Computed values

* Ni2HfGe [Fm-3m], (110) surface, no spin: DFT-r2SCAN E_surf 1.6 J m-2
* TbAg8Al4 [I4/mmm], (110) face: DFT-r2SCAN E_surf 1.2 J m-2
* InBi2Te [P4/mmm], (100) face: r2SCAN+rVV10 E_surf 0.4 J m-2
* MgNiSi2 [P2_1/m], (11-1) face, treated as non-magnetic: DFT-r2SCAN E_surf 1.2 J m-2
* Ca3GeSi2O9 [P-1], (10-1) face: DFT-r2SCAN E_surf 0.8 J m-2
* BaHf7AsO16 [P1], (11-1) face: DFT-r2SCAN E_surf 0.9 J m-2
* Tl2GeSe3 [P-1], (1-10) face: r2SCAN+rVV10 E_surf 0.2 J m-2
* Co3Ru4 [R-3m], (21-37) face: DFT-r2SCAN E_surf 2.3 J m-2
* Sb3Te2Se2 [C2/m], (401) face: r2SCAN+rVV10 (remark: perhaps lowered by a distortion) E_surf 0.3 J m-2
* MgTi3 [Pm-3m], (110) face: DFT-r2SCAN E_surf 1.6 J m-2
* CuIn5Se4S4 [F-43m], (111) surface: DFT-r2SCAN E_surf 0.5 J m-2
* Sc2Hf3N4 [P-3m1], (10-12) surface: DFT-r2SCAN E_surf 1.9 J m-2
* Co2PtTe6 [P-31m], (0001) face, treated as non-magnetic: r2SCAN+rVV10 E_surf 0.3 J m-2
* LaNi2AsN [Cmcm], (170) face, treated as non-magnetic: DFT-r2SCAN E_surf 1.2 J m-2
* HfTa2Te6 [C2/m], (20-1) face: r2SCAN+D4 E_surf 0.1 J m-2
* MgGa2Te4 [I-4], (100) surface: r2SCAN+rVV10 E_surf 0.5 J m-2
* Hg7AuIn32Se24 [P1], (101) face: r2SCAN+rVV10 E_surf 0.4 J m-2
* SrAu2As4 [Fddd], (117) surface: DFT-r2SCAN E_surf 0.5 J m-2
* RbPt4Ge4 [I4/m], (100) face: DFT-r2SCAN (remark: perhaps lowered by a distortion) E_surf 0.7 J m-2
* Nd2Au2Zn15 [R-3m], (11-20) surface: DFT-r2SCAN E_surf 1.2 J m-2
* NiGeTeO6 [P4_2nm], (210) face: r2SCAN+U (remark: may be polar) E_surf 1.4 J m-2
* Fe3Co7 [C2/m], (101) surface: DFT-r2SCAN E_surf 2.5 J m-2
* BiCu2O4 [I41/a], (213) surface: DFT-r2SCAN (remark: may be polar) E_surf 1.0 J m-2
* SrPdGe3 [I4mm], (100) surface: DFT-r2SCAN E_surf 0.8 J m-2